Compound  Space group  Case  Theory  Remark  Result
monoclinic hafnium oxide  P21/c  Al_Hf-In_Hf associate, charge -2, atom: Al with 6 O at 1.85 to 2.12 Å, part of the defect  r2SCAN meta-GGA  -  Bader charge of Al (ground state) 2.52 e
bare amorphous Al2O3  -  one impact of a neutral 25 eV Ar atom, incident along the normal, on a line that passes 0.79 Å from O 0.6 Å below the top and 0.88 Å from Al 1.2 Å below the top, slab at 0 K  r2SCAN meta-GGA  not checked against measurements; one trajectory, not a mean; a learned potential made the glass  lasting energy change (of the relaxed slab and whatever left it, at rest, over the untouched slab and the free projectile) 1.47 eV
a-InGaO (In:Ga = 1:5)  -  O atom (bonded to 2 In and 2 Ga; 2.31 Å from the defect) at interstitial H (charge +1; as a hydroxyl; nearest metals Ga at 2.5 Å, In at 2.6 Å, Ga at 2.6 Å, In at 2.6 Å and Ga at 2.7 Å)  r2SCAN meta-GGA  not checked against measurements; a learned potential made the glass; without the cell's charged background, about 0.2 eV higher per unit of positive charge; with the core hole its sign may differ  initial-state O 1s binding-energy shift (relative to its element's mean in the defect-free film) -0.01 eV; initial-state O 1s binding-energy shift (relative to the same atom without the defect) -0.03 eV
OH-covered a-InGaZnO4 with 6.9 OH nm⁻²  -  reaction O-H* + Si(OEt)4 → O-Si(OEt)3* + EtOH (first ligand exchange), 1.16 nm² cell  HSE06-D3(BJ)//r2SCAN+rVV10  r2SCAN+rVV10 missed its lab check on barriers; one patch of a glass that a learned potential made  transition-state energy (relative to the separated reactants) -0.56 eV; reverse barrier (largest rise from a minimum to a saddle) 1.37 eV
fluorinated monoclinic HfO2(-111), with 18.3 F per nm²  -  reaction Hf(acac)2* + F* + Sn(acac)2(g) → Hf(acac)3* + SnF(acac)(g) at a top Hf atom (originally bonded to 6 F; already out on the surface, 6.3 Å from its lattice site), in a rebuilt form of the surface, 1.31 nm² cell  r2SCAN+rVV10  not checked against measurements; crowded by its periodic images; the surface has many rebuilt forms, and lower ones may exist; the surface is metastable, as it has a lower form  reaction energy of the ligand's uptake -0.29 eV
clean (110) surface of IrO2  -  etch step *OH + *OH → *O + H2O(g) (H2O forming from OH and a neighbouring OH; once the site has reacted with 2 HBr), 1.20 nm² cell  rev-vdW-DF2//r2SCAN+rVV10  not checked against measurements; the initial surface may have a lower form  activation barrier 2.49 eV; reverse barrier (from the adsorbed products) 1.13 eV
bare (10-10) surface of AlN  -  ordered monolayer of the alcohol C12H26O (R-OH → RO* + H*, R = dodecyl, H* on a surface anion), 2.59 molecules per nm², 2 per cell  rev-vdW-DF2  this kind of calculation missed its lab check  monolayer thickness (from the uncoated surface's top atom to the molecules', not counting H) 8.4 Å
wurtzite-structure AlN containing 8.33 at.% indium and 8.33 at.% gadolinium relative to total cations  -  stress-free, one quasi-random Al40In4Gd4N48 cell, single domain  DFT-LDA  not checked against measurements  elastic constant C11 331 GPa; elastic constant C12 140 GPa; elastic constant C13 115 GPa; elastic constant C33 320 GPa; elastic constant C44 92 GPa
the reaction CHCHCH* → C2H2* + CH* on Ir(100)  -  -  optB88-vdW//rev-vdW-DF2  the same calculation in rev-vdW-DF2 missed its lab check  activation barrier from the adsorbed reactant 1.00 eV
AlCl3* → AlCl2* + Cl* on Al-terminated θ-CuAl2(001) with 6.8 I/nm² preadsorbed  -  1.46 nm² cell  harmonic transition-state theory on rev-vdW-DF2  this method missed its lab check on clean surfaces' barriers; the surface itself rearranges; the saddle has no imaginary mode on a rigid slab; the layer rearranges into a higher form than its reference, and a lower one may exist; may be too fast, as any rise to the separated fragments isn't counted  log10 of the forward rate constant in s⁻¹ (200 °C) 1.0; log10 of the forward rate constant in s⁻¹ (300 °C) 2.8; log10 of the forward rate constant in s⁻¹ (400 °C) 4.1
In dangling bond (backed by two P and one O) with added OH near the interface of Al2O3 on In-terminated InP(001)  -  0.4 Å into the InP from interface 1, the upper cation-terminated (001) face of InP against Al2O3  r2SCAN meta-GGA  one site in one model; includes a wider rearrangement of the stack; the site was built around H, so may be tight; a lower structure may be missing; the passivant also bonds to other atoms; not checked against measurements  passivation reaction energy (negative if exothermic) exchanging atoms with O2 molecules and H2 molecules (Fermi level at mid-gap of InP) -3.22 eV; passivation reaction energy (negative if exothermic) from H2O, releasing 1/2 H2 (Fermi level at mid-gap of InP) -0.73 eV
a free-standing (111) film of 6 cation layers cut from polar orthorhombic (Pca21) Hf0.5Zr0.5O2  -  polar axis c, Hf and Zr in alternate planes, with 1 × (OH⁻ added on the positive face and H⁺ added on the negative face), doped with 1 La for Hf and 1 interstitial H per 45 Å² cell, dopants in the outermost cation layer at the polarization's negative face  r2SCAN on r2SCAN+rVV10 geometries  not checked against measurements; sensitive to the arrangement of H  change on doping in the vacuum-level step (polarization's positive face minus polarization's negative face) 1.01 eV